HfSn3O8 (No. 21), nitrogen substitutional on oxygen (site 3 of 3), 12.5% N; BLYP; M_tot per cell: 1 μ_B; highest spin moment of any atom: 0.905 μ_B
Al3PAsSb (No. 156), neutral aluminum monovacancy (next to 3 As and 1 Sb), 24-atom cell; DFT (PBE) (remark: doubtful); M_tot per cell: 0.305 μ_B; highest spin moment of any atom: 0.017 μ_B
ZnO (F-43m), neutral Zn vacancy, 32-atom cell; DFT-LDA (remark: doubtful: the moment doesn't fit the electron count, so bands are partly filled on this k-mesh); M_tot per cell: 0.892 μ_B; highest spin moment of any atom: 0.142 μ_B
β-indium monoselenide (No. 194), neutral indium monovacancy, 32-atom cell; PBE+D3 (remark: doubtful); M_tot per cell: 0.426 μ_B; highest spin moment of any atom: 0.045 μ_B
β-silicon carbide, nitrogen substitutional on carbon, 1 in 27; WC (remark: doubtful); M_tot per cell: 0.210 μ_B; highest spin moment of any atom: 0.001 μ_B
SnGeSTe (No. 160), aluminum substitutional on tin, 1 in 7; PW91; M_tot per cell: 0.928 μ_B; highest spin moment of any atom: 0.123 μ_B
BaZrO3 (barium zirconate) (No. 140), neutral zirconium monovacancy, 30-atom cell; DFT (PBE) (remark: doubtful: the moment doesn't fit the electron count, so bands are partly filled on this k-mesh); M_tot per cell: 1.751 μ_B; highest spin moment of any atom: 0.331 μ_B
InGaAl2O6 (No. 8), neutral aluminum monovacancy (6-fold site), 30-atom cell; mBJ; M_tot per cell: 3 μ_B; highest spin moment of any atom: 0.762 μ_B
La2HfWO8 (Pc), neutral La vacancy (site 1 of 2), 24-atom cell; DFT (PBE); M_tot per cell: 2.998 μ_B; highest spin moment of any atom: 0.540 μ_B
GaSc3O6 (R-3), Cd substituting for Sc (site 1 of 2), 1 in 12; r2SCAN meta-GGA; M_tot per cell: 1 μ_B; highest spin moment of any atom: 0.106 μ_B
Mo4SSe7 (No. 156), niobium substitutional on molybdenum (site 4 of 4), 8.33% Nb; PBE+D3(BJ) (remark: doubtful); M_tot per cell: 0.168 μ_B; highest spin moment of any atom: 0.038 μ_B
GaIn3PAs3 (No. 38), neutral arsenic monovacancy (next to 2 Ga and 2 In), 32-atom cell; DFT (PBE) (remark: doubtful); M_tot per cell: 0.406 μ_B; highest spin moment of any atom: 0.057 μ_B
La4MgOS6 (No. 186), neutral magnesium on the lanthanum site (10-fold site), 24-atom cell; rev-vdW-DF2 (remark: doubtful); M_tot per cell: 0.004 μ_B; highest spin moment of any atom: 0.000 μ_B
NaBiF6 (sodium hexafluorobismuthate) (No. 225), neutral bismuth monovacancy, 32-atom cell; r2SCAN meta-GGA (remark: doubtful); M_tot per cell: 5 μ_B
beta-Si3N4 (P63/m), neutral Si vacancy, 28-atom cell; DFT-LDA (remark: doubtful: the moment doesn't fit the electron count, so bands are partly filled on this k-mesh); M_tot per cell: 3.714 μ_B; highest spin moment of any atom: 0.962 μ_B
ScGa3Al2N6 (No. 8), neutral nitrogen monovacancy (site 1 of 6), 36-atom cell; r²SCAN+rVV10 (remark: doubtful: the moment doesn't fit the electron count, so bands are partly filled on this k-mesh); M_tot per cell: 0.704 μ_B; highest spin moment of any atom: 0.107 μ_B
Na3Cl2I (No. 164), neutral chlorine monovacancy, 24-atom cell; DFT (PBE); M_tot per cell: 0.901 μ_B; highest spin moment of any atom: 0.010 μ_B
low quartz (silica), antimony substitutional on silicon, 16.7% Sb; PBE+D3; M_tot per cell: 1 μ_B; highest spin moment of any atom: 0.191 μ_B
HfSnSSe3 (P3m1), As substituting for S, 1 in 4; PBE+D3(BJ) (remark: doubtful: the moment doesn't fit the electron count, so bands are partly filled on this k-mesh); M_tot per cell: 0.889 μ_B; highest spin moment of any atom: 0.135 μ_B
Co4GeSi3 (No. 146), platinum substitutional on cobalt (next to 6 Co, 1 Ge and 6 Si), 12.5% Pt; DFT (PBEsol) (remark: doubtful); M_tot per cell: 0.188 μ_B; highest spin moment of any atom: 0.029 μ_B
Ga4Se3S (No. 156), zinc substitutional on gallium (site 2 of 4), 1 in 16; PBE+D3(BJ) (remark: doubtful: the moment doesn't fit the electron count, so bands are partly filled on this k-mesh); M_tot per cell: 0.555 μ_B; highest spin moment of any atom: 0.027 μ_B
Cu2PtWO6 (R-3), neutral W vacancy, 40-atom cell; DFT (PBEsol) (remark: doubtful: the moment doesn't fit the electron count, so bands are partly filled on this k-mesh); M_tot per cell: 2.546 μ_B; highest spin moment of any atom: 0.199 μ_B
Mg4SnGeSi2N8 (No. 1), neutral magnesium monovacancy (site 2 of 4), 32-atom cell; DFT (PBEsol); M_tot per cell: 2 μ_B; highest spin moment of any atom: 0.308 μ_B
CdZn2Te3 (No. 156), neutral cadmium monovacancy, 24-atom cell; AM05 (remark: doubtful: the moment doesn't fit the electron count, so bands are partly filled on this k-mesh); M_tot per cell: 0.772 μ_B; highest spin moment of any atom: 0.147 μ_B